Simulation summary

| formula | space group | system | method | remark | result |
|---|---|---|---|---|---|
| amorphous HfO2 on amorphous InGa3Zn2O8 | - | Ga atom (bonded to 4 O at 1.83 to 1.95 Å; 2.5 Å from the defect's centre; 5.1 Å into the amorphous InGa3Zn2O8 from the interface) at an O vacancy (charge 0; 4.1 Å into the amorphous InGa3Zn2O8 from the interface) in a stack | HSE06 ΔSCF | atoms' shifts narrowly missed their lab check; one small model of the interface; includes a wider rearrangement of the stack | core-level Ga 2p binding-energy shift (relative to the same atom without the defect) 0.14 eV |
| α-Ta5Si3 | I4/mcm | - | rev-vdW-DF2 | - | shortest Si-Si distance 2.413 Å; shortest Si-Ta distance 2.562 Å; shortest Ta-Ta distance 2.845 Å |
| glassy SiO2 | - | reaction Si-O + HF → Si-F + H-O of one molecule with one Si-O bond, for the bond with the lowest-energy transition state found | rev-vdW-DF2 on r2SCAN+rVV10 geometries | barely checked against measurements; a learned potential made the glass; probably about 0.2 eV too low, to judge by coupled cluster on molecules | activation barrier (from the molecule's lowest state beside the bond) 0.84 eV |
| an O vacancy in amorphous Ga2O3 | - | 180-atom sample no. 8 | r2SCAN meta-GGA | a learned potential made the glass; not checked against measurements; the RPA puts such levels lower in energy | transition level below conduction band (+2/0, between each charge's most stable site) 0.43 eV |
| perovskite SrTiO3 with 4 Ca for Sr in 8 formula units | - | one quasi-random cell, (001) film at +1% biaxial strain, space group Pm, pseudocubic axes a ≤ b | DFT (PBEsol) | not checked against measurements; the perovskite cell's tilts and polarity may come from its cation order; for one orientation of the dopants | mean bond angle at the anions that join octahedra 160.1 degrees |
| polar o-Hf0.5Zr0.5O2 with 6.25% of the cations replaced by Ce | - | (001) film, equibiaxial strain -2%, one SQS realization, cell contents Hf15Zr15Ce2O64 | r2SCAN+rVV10 | - | mean Bader charge of Ce 2.41 e; mean Bader charge of Hf 2.72 e; mean Bader charge of Zr 2.69 e; mean Bader charge of O -1.34 e |
| InGaZnO4 quenched into the amorphous state at 3 K ps⁻¹ | - | O atom (bonded to 1 In, 2 Ga and 1 Zn; 2.91 Å from the defect) at an O vacancy (charge 0; the missing O was bonded to 2 In, 1 Ga and 1 Zn; nearest metals Ga at 1.5 Å, Zn at 1.8 Å, In at 2.0 Å, In at 2.5 Å and Zn at 3.3 Å) | r2SCAN meta-GGA | not checked against measurements; a learned potential made the glass; with the core hole its sign may differ | initial-state O 1s binding-energy shift (relative to its element's mean in the defect-free film) 0.66 eV; initial-state O 1s binding-energy shift (relative to the same atom without the defect) 0.02 eV |
| anatase (TiO2)_16 containing 1 substitutional Ce at Ti positions | - | stress-free, space group C2, the ideal anatase cell's axes a ≤ b, single domain at 0 K and fixed strain | DFT (PBEsol) | the same calculation in r2SCAN+rVV10 missed its lab check; seems to include a switch that may be irreversible; the cell is polar, so this may be a frozen ferroelectric's response | permittivity between fields of ±1 MV/cm (along b) 86.6; polarization induced by 1 MV/cm (along b, in the stiffer sense) 6.04 μC/cm²; energy density stored at 1 MV/cm (along b, in the stiffer sense) 2.94 J/cm³; polarization induced by 1 MV/cm (along b, in the softer sense) 9.11 μC/cm²; energy density stored at 1 MV/cm (along b, in the softer sense) 3.15 J/cm³ |